First-principles data

According to DFT-PBE, monoclinic CrMnB8 (space group C2/m, No. 12) (uniaxial ε_[100] = +2.4%, ε_⊥ = 0) has a density of electronic states g(E) within roughly 0.2 eV on either side of the Fermi level of 0.164 states/eV per atom, a spin polarization around the Fermi energy of 25.27 %, a maximum atom-resolved spin moment of 0.632 μB, an energy difference ΔE with respect to the unstrained lattice of 7.946 meV per atom and a stress along the uniaxial loading direction (positive for tension) of 14.24 GPa. According to SCAN, cubic tin monophosphide has a density of electronic states g(E) within roughly 0.2 eV on either side of the Fermi level of 0.299 states/eV per atom and a mean magnitude of the group velocity on the Fermi surface of 14.69 10⁵ m/s. According to DFT-PBEsol, trigonal Zr3CN2 (space group P-3m1, No. 164) ((11-20) in-plane biaxial strain of +1.5%, no out-of-plane cell relaxation) has a density of electronic states g(E) within roughly 0.2 eV on either side of the Fermi level of 0.319 states/eV per atom, an energy difference ΔE with respect to the unstrained lattice of 9.909 meV per atom and an average of the two in-plane principal stresses (tension taken as positive) of 8.585 GPa. According to DFT-PBEsol, rhombohedral MnNi (space group R-3m, No. 166) (in the MoNi lattice) (remark: doubtful: the average over energy may be far from the value at the Fermi level itself, and can even change the other way) has a density of electronic states g(E) within roughly 0.2 eV on either side of the Fermi level of 1.136 states/eV per atom. At the DFT-PBE level, rhombohedral AgAl (space group R-3m, No. 166) (input structure in space group R-3m) shows a density of electronic states g(E) within roughly 0.2 eV on either side of the Fermi level of 0.293 states/eV per atom and a relative energy E_rel (reference: Cmmm structure) of -52.98 meV per atom. At the WC level, MoFe2Al (space group Fm-3m) (remark: not the ground state) shows a density of electronic states g(E) within roughly 0.2 eV on either side of the Fermi level of 0.945 states/eV per atom, a mean magnitude of the group velocity on the Fermi surface of 1.833 10⁵ m/s, a spin polarization around the Fermi energy of 80.65 % and a maximum atom-resolved spin moment of 0.427 μB. According to SCAN, rhombohedral Si2CGe (space group R3m, No. 160) (biaxial ε_∥ = +1.6%, (0001) plane) has a density of electronic states g(E) within roughly 0.2 eV on either side of the Fermi level of 0.165 states/eV per atom. According to WC, trigonal PdNiIn3 (space group P3m1, No. 156) (+0.75% [11-20] uniaxial strain) has a density of electronic states g(E) within roughly 0.2 eV on either side of the Fermi level of 0.309 states/eV per atom.